{"compound": "TiSe2", "space_group": "Fd-3m", "system": "(001) surface, 5.0 Å film", "method": "PET-MAD-S 1.6+D3(BJ) (machine-learned potential)", "γ_surf [J/m2]": 0.60}
{"compound": "CaNiCN", "space_group": "P4/nmm", "system": "(100) surface, 6.8 Å film", "method": "r2SCAN+rVV10", "γ_surf [J/m2]": 1.76}
{"compound": "Nb7Ru", "space_group": "I4/mmm", "system": "(100) surface, 11.4 Å film", "method": "DFT-PBEsol", "γ_surf [J/m2]": 2.51}
{"compound": "(110)-oriented Sn3Ag2Se8 surface", "space_group": "C2/m", "system": "13.0 Å film", "method": "PET-MAD-S 1.6 (machine-learned potential)", "γ_surf [J/m2]": 0.06}
{"compound": "(110)-oriented Al5CuNi4 surface", "space_group": "P4/mmm", "system": "8.2 Å film", "method": "MACE-MPA-0 (machine-learned potential)", "γ_surf [J/m2]": 1.42}
{"compound": "NbW2Mo4", "space_group": "I4mm", "system": "(100) surface, 4.7 Å film", "method": "PET-OMAD-S (machine-learned potential)", "remark": "doubtful: the cell's symmetry or starting geometry may have kept it from a lower structure", "γ_surf [J/m2]": 3.65}
{"compound": "(110)-oriented GaZn2Ag surface", "space_group": "P4/mmm", "system": "9.6 Å film", "method": "DFT (LDA)", "remark": "doubtful: it includes the strain energy of another functional's geometry", "γ_surf [J/m2]": 0.69}
{"compound": "NbW2", "space_group": "Cmmm", "system": "(010) surface, 13.5 Å film", "method": "SOGGA", "remark": "doubtful: it includes the strain energy of another functional's geometry", "γ_surf [J/m2]": 3.26}